Computed values

CaPtIn4 (space group Cmcm), interstitial H by r2SCAN -> E<sub>bind</sub> (single H interstitial) -0.32 eV, relaxation volume of one H interstitial 4.6 Å³, change in the cell's net magnetic moment due to a single hydrogen interstitial 0.00 Bohr magnetons
Al<sub>8</sub>Ta<sub>3</sub>Ti (space group #123), point defect H<sub>i</sub> by r2SCAN -> E<sub>bind</sub> (single H interstitial) 0.78 eV, relaxation volume of one H interstitial 1.1 Å³, change in the cell's net magnetic moment due to a single hydrogen interstitial 0.20 Bohr magnetons
LaAg2Sb2 (space group Cmcm), interstitial H by r2SCAN+rVV10 -> E<sub>bind</sub> (single H interstitial) -0.30 eV, relaxation volume of one H interstitial 2.8 Å³, change in the cell's net magnetic moment due to a single hydrogen interstitial 0.00 Bohr magnetons
Hf2Ti2C3 (space group C2/m), interstitial H by r2SCAN -> E<sub>bind</sub> (single H interstitial) 0.70 eV, relaxation volume of one H interstitial 0.0 Å³, change in the cell's net magnetic moment due to a single hydrogen interstitial 0.00 Bohr magnetons